* indium oxide (P3121), (11-20) in-plane biaxial strain of -1%: RPBE electron band mass 0.13 m_0; vs experiment: unstrained In2O3 (cubic, Ia-3): electron mass 0.3 m_e
* AgLiO (P4/mmm), 2.5 GPa: PET-OMat-S (machine-learned potential) average volume per atom 11.9 Å³ per atom
* HfCoSi2 (Pmmm): PET-OMat-S (machine-learned potential) formation energy from the elements -0.37 eV atom⁻¹
* GeSi4C5 (R3m): GGA-PBEsol average volume per atom 10.6 Å³ per atom
* K3InF6 (Fm-3m): GGA-PBEsol electron band mass 0.58 m_0
* rock-salt rubidium fluoride (Fm-3m): PBE0 calculated direct gap Eg,dir 8.562 eV; vs experiment: band gap 10.0 eV (approximate value)
* MgCu2O4 (Fd-3m): DFT-LDA (remark: doubtful) average volume per atom 10.2 Å³ per atom
* NbSSe (P-6m2): DFT-LDA formation energy from the elements -1.02 eV atom⁻¹
* SrIr2 (Fd-3m): r2SCAN meta-GGA (remark: without LO-TO splitting) highest phonon wavenumber at q = 0 (without LO–TO splitting) 188 1/cm
* alpha-sodium aluminate: r2SCAN meta-GGA static relative permittivity 7.9
* 3C-silicon carbide (F-43m): GGA-PBEsol formation energy from the elements -0.27 eV atom⁻¹; vs experiment: formation enthalpy -0.338 eV/atom (β, cubic, 298 K)
* K2PtCl6-type rubidium hexachlorotellurate: HSE06@PBE calculated direct gap Eg,dir 3.559 eV
* Pt4GeSi3 (Pm): DFT-LDA formation energy from the elements -0.66 eV atom⁻¹
* Mo3ReS8 (P-6m2), 1.5 GPa: PBE+D3(BJ) average volume per atom 16.7 Å³ per atom
* MgCuAl4O8 (F-43m), uniaxial [001] strain of -2%: GGA-PBEsol density of states within about 0.4 eV of the Fermi energy 0.235 states/eV per atom, degree of spin polarisation around EF -76.73 %, maximum spin magnetic moment on a single atom 0.609 μ_B, energy relative to the unstrained structure 1.074 meV/atom, tension-positive uniaxial stress -1.849 GPa
* Ir2GeSi (P21/m): GGA-PBEsol average volume per atom 14.8 Å³ per atom
* Cd3GeS4 (R3m): PET-OMAD-S (machine-learned potential) average volume per atom 19.7 Å³ per atom
* hafnium germanate (Cmmm), shear strain of +5.4% between the [001] and [100] directions: MACE-MPA-0+D3(BJ) (machine-learned potential) energy relative to the unstrained structure 16.16 meV/atom, τ 8.707 GPa
* CaPbHf2O6 (P4/mmm): GGA-PBE (remark: doubtful) directional harmonic mean hole mass ⟨1/mh*⟩⁻¹ 1.868 m_0
* Ti2AuCuSi4 (P-4m2), 5 GPa: GGA-PBEsol density of states within about 0.2 eV of the Fermi energy 0.448 states/eV per atom
* Hf3Ge3N8 (R3): GGA-PBE average volume per atom 13.7 Å³ per atom
* Fe5CoB6 (Amm2): GGA-PBE average volume per atom 8.0 Å³ per atom
* ScYAl2As4 (I4/mmm): LAK density of states within about 0.2 eV of the Fermi energy 0.208 states/eV per atom
* Ba2CeCrS6 (P4/mmm): PET-OMat-S (machine-learned potential) compression modulus 52 GPa
* Ca3SiGe5 (R3), -2.4% biaxial strain in (0001), no Poisson relaxation: PBE+D3(BJ) density of states within about 0.2 eV of the Fermi energy 0.107 states/eV per atom, energy relative to the unstrained structure 12.94 meV/atom, avg. in-plane stress (+ = tension) -4.104 GPa
* Mo2TiS6 (C2/m), constrained to the Hf2TiS6 lattice: rev-vdW-DF2 density of states within about 0.2 eV of the Fermi energy 0.401 states/eV per atom
* Mn3Al2O6 (Cm): r2SCAN meta-GGA maximum spin magnetic moment on a single atom 4.350 μ_B
* TiGeO4 (Cmmm), 5 GPa: GW (G0W0 from PBEsol) calculated band gap 3.03 eV
* SbNbC2, atomically thin sheet, uniaxially strained in-plane by -1.2%, normal to a shortest lattice vector: SevenNet-0 (machine-learned potential) energy relative to the unstrained structure 0.758 meV/atom, uniaxial stress (tension positive) -0.765 N/m
* PtS2, sheet: HSEsol conduction band minimum below the vacuum level 4.47 eV
* gallium oxide (P3121): vdW-DF-C09 electron band mass 0.27 m_0; vs experiment: Ga2O3 (β, C2/m): electron mass 0.28 m_e (isotropic average, n-type, optical Hall effect)
* CdZnO2 (P3m1): GGA-PBE energy difference ΔE with respect to the P4/mmm phase -125.2 meV/atom